Computed values

Within optPBE-vdW, a Sb dopant on a Ge site (next to 6 Hf and 3 Pd) in trigonal HfPdGe in No. 157 (1 in every 9 substituted) (remark: doubtful: it includes the strain energy of another functional's geometry) is found to have a substitutional energy of 0.9 eV.

A Ga dopant on a Sn site (next to 6 Nb and 6 Sn) in hexagonal TiNbCSn in No. 187 (1 in every 8 substituted) was studied in BEEF-vdW, where its substitutional energy equals -0.7 eV.

A Sn dopant on a Sb site (site 3 of 3) in orthorhombic Ga$_{7}$AsSb$_{6}$ in No. 44 (1 in every 12 substituted) was studied in r²SCAN+rVV10+SOC (remark: doubtful: it includes the strain energy of another functional's geometry), where its substitutional energy equals 0.7 eV.

Within r2SCAN, a Zn dopant on a Fe site in monoclinic Hf$_{5}$FeSb$_{2}$ in No. 15 (1 in every 4 substituted) is found to have a substitutional energy of -0.2 eV.

V substituting for Ge in thortveitite-type Sc2Ge2O7 in C2/m (1 in 6) was studied in PBEsol, where its substitutional energy equals -1.7 eV.

Within HSE06, a S dopant on an O site in tetragonal BaLu$_{2}$O$_{4}$ in No. 141 (1 in every 16 substituted) is found to have a substitutional energy of 2.4 eV.

A Bi dopant on a Sn site in monoclinic Sr$_{2}$CaSnTe$_{4}$ in No. 10 (1 in every 4 substituted) was studied in HSE06, where its substitutional energy equals 1.5 eV.

Within PBEsol+SOC, a La dopant on a U site in cubic UV$_{2}$ in No. 227 (1 in every 8 substituted) is found to have a substitutional energy of 1.4 eV.

An As dopant on a S site in trigonal Ba$_{2}$SH$_{2}$ in No. 164 (1 in every 6 substituted) was studied in HSE06, where its substitutional energy equals 3.3 eV.

A Mo dopant on a Si site in C54 titanium disilicide (1 in every 24 substituted) was studied in PET-OMat-S (machine-learned potential), where its substitutional energy equals 1.4 eV.

Within PBEsol, a N dopant on an O site (3-fold site) in monoclinic CaPt$_{2}$AuO$_{6}$ in No. 12 (1 in every 18 substituted) is found to have a substitutional energy of 1.9 eV.

A Bi dopant on a Nb site in tetragonal Nb$_{4}$O$_{5}$ in No. 137 (1 in every 16 substituted) was studied in r2SCAN, where its substitutional energy equals 5.0 eV.

A Zn dopant on a Cu site (site 1 of 2) in orthorhombic Cu$_{3}$SbS$_{4}$ in No. 31 (1 in every 12 substituted) was studied in r²SCAN+SOC (remark: doubtful: it includes the strain energy of another functional's geometry), where its substitutional energy equals -0.5 eV.

Nb substituting for Ta in Ta2Co in I4/mcm (1 in 16) was studied in PBEsol, where its substitutional energy equals 0.1 eV.

Within PBEsol, Sn substituting for Ga in Ga2S2Se in I41md (1 in 12) is found to have a substitutional energy of 1.6 eV.

Li substituting for Ag in Ag2CdSnS4 in Pmn21 (1 in 8) was studied in PBEsol, where its substitutional energy equals -2.1 eV.

Ag substituting for Pt in Ca3PtZn3 in P-1 (1 in 4) was studied in HSE06 (remark: doubtful: it includes the strain energy of another functional's geometry), where its substitutional energy equals 1.8 eV.

Within SevenNet-l3i5 (machine-learned potential), a Bi dopant on a S site in chalcopyrite copper thiogallate (1 in every 16 substituted) is found to have a substitutional energy of 2.4 eV.

Within SG4, an Y dopant on a Ti site (15-fold site) in hexagonal Ti$_{5}$Sn$_{3}$ in No. 193 (1 in every 20 substituted) (remark: doubtful: it includes the strain energy of another functional's geometry) is found to have a substitutional energy of -0.4 eV.

Within HSE06, a Zr dopant on a Ti site in monoclinic TiMo$_{2}$Al$_{8}$ in No. 8 (1 in every 5 substituted) is found to have a substitutional energy of 0.1 eV.

Within HSE06, a Si dopant on an Al site in tetragonal Pt$_{2}$CuAl in No. 123 (1 in every 8 substituted) is found to have a substitutional energy of 1.2 eV.

An Al dopant on a Ga site in tetragonal Ti$_{3}$Cu$_{2}$Ga in No. 123 (1 in every 4 substituted) was studied in PBEsol, where its substitutional energy equals 0.2 eV.

A Sb dopant on a Te site in trigonal Hf$_{3}$S$_{3}$Se$_{2}$Te in No. 156 (1 in every 4 substituted) was studied in HSE06+D3(BJ), where its substitutional energy equals 1.5 eV.

A Si dopant on an As site in orthorhombic Ga$_{7}$AlP$_{6}$As$_{2}$ in No. 35 (1 in every 4 substituted) was studied in PBEsol, where its substitutional energy equals 1.4 eV.

In substituting for Pd (site 4 of 5) in ScZr3Pd12 in P4/mmm (1 in 24) was studied in optPBE-vdW (remark: doubtful: it includes the strain energy of another functional's geometry), where its substitutional energy equals 1.8 eV.

I substituting for S in GeS2 in P42/nmc (1 in 16) was studied in LDA (remark: doubtful: it includes the strain energy of another functional's geometry), where its substitutional energy equals 1.1 eV.

A C dopant on a B site in hexagonal CaPt$_{3}$B in No. 187 (1 in every 6 substituted) was studied in vdW-DF3-opt2 (remark: doubtful: it includes the strain energy of another functional's geometry), where its substitutional energy equals 2.8 eV.

Within r²SCAN+D3(BJ), a vanadium dopant on a Ti site in monoclinic HfTiSe$_{3}$Te in No. 11 (1 in every 4 substituted) is found to have a substitutional energy of 1.6 eV.

Within HSE06, a Sn dopant on an Al site in tetragonal Co$_{3}$Al$_{2}$Si in No. 123 (1 in every 8 substituted) (remark: doubtful: it includes the strain energy of another functional's geometry) is found to have a substitutional energy of 1.7 eV.

A Si dopant on a Ge site in rhombohedral GdNiAl$_{4}$Ge$_{2}$ in No. 166 (1 in every 8 substituted) was studied in r2SCAN, where its substitutional energy equals 0.3 eV.

Bi substituting for Si in Mn2FeSi in I4/mmm (1 in 8) was studied in PBEsol (remark: doubtful), where its substitutional energy equals 4.1 eV.

Pb substituting for In (next to 4 As) in In2Al5P2As5 in Cm (1 in 6) was studied in optB88-vdW (remark: doubtful: it includes the strain energy of another functional's geometry), where its substitutional energy equals 1.3 eV.